Calculations on Be on Ga's site in wurtzite GaN (P63mc) (charge 0, spin 1/2, about C3v symmetry, nucleus: Ga with 4 N at 1.95 to 1.97 Å, 5.13 Å from the atom with the most spin, mean of 3 alike) with r2SCAN on HSE06 geometries (remark: the isotropic part lacks core polarization; in a test radical the isotropic part was over 25% off the all-electron value) yield an isotropic ⁶⁹Ga hyperfine coupling a of -5.21 MHz and an axial ⁶⁹Ga hyperfine coupling b (A∥ = a + 2b) of 1.72 MHz.